Cr₃Co₆In₂Ga (#71) by DFT-r2SCAN -> DOS within ~0.4 eV of EF 0.963 states/eV per atom, spin polarisation near the Fermi level 29.97 %, frequency of the highest optical mode at Γ in the computed cell 271.9 cm⁻¹, largest local spin magnetic moment μ_spin 2.116 μB, mixing enthalpy with respect to Fm3̄m CrCo₂In and Fm3̄m CrCo₂Ga 8.120 meV atom⁻¹
Cr₈AlIn (#2) by rev-vdW-DF2 (remark: not the ground state; doubtful) -> DOS within ~0.4 eV of EF 0.747 states/eV per atom